crystal	system	method	total magnetic moment in charge state -2 [μ_B]	total magnetic moment in charge state -3 [μ_B]
ferroelectric orthorhombic HfO2	complex formed by substitutional Mg on the Hf site and substitutional Si on the Hf site	HSE	0	1